r²SCAN (Freysoldt) run on threefold vacancy beside Sr in polar HfO2 at Δμ(O) = −4.5 eV (remark: Fermi level 2 eV below the conduction edge) finished: formation energy = 1.89 eV